Computed values

Q: What does r2SCAN meta-GGA give for Ni5GaAl4 [P4/mmm, no. 123]?
A: The electrons per atom (filled shells, Ni 3d) is 9.0, the band centre from the Fermi level (filled shells, Ni 3d) is -2.37 eV, the electrons per atom (filled shells, Ga 4s) is 1.1, the band centre from the Fermi level (filled shells, Ga 4s) is -7.91 eV, the electrons per atom (filled shells, Ga 4p) is 2.4 and the band centre from the Fermi level (filled shells, Ga 4p) is -4.76 eV.